First-principles data

Calculations on CaMg3Ga2 (C2/m) with DFT (r2SCAN) yield an interband ε2 (3 eV) of 13 and an interband ε2 (5 eV) of 3.2.

With DFT (r2SCAN), we obtain for CoFeV2 (P4/mmm) an interband ε2 (3 eV) of 27 and an interband ε2 (5 eV) of 9.6.

Calculations on GaCuCoTi (F-43m) with DFT (r2SCAN) yield an interband ε2 (0.5 eV) of 53, an interband ε2 (0.75 eV) of 44, an interband ε2 (1 eV) of 52, an interband ε2 (1.25 eV) of 28, an interband ε2 (1.5 eV) of 20 and an interband ε2 (2 eV) of 15.

With DFT (r2SCAN), we obtain for Au2MgSb (P4/mmm) an interband ε2 (0.5 eV) of 18, an interband ε2 (0.75 eV) of 17, an interband ε2 (1 eV) of 28, an interband ε2 (1.25 eV) of 27, an interband ε2 (1.5 eV) of 23 and an interband ε2 (2 eV) of 26.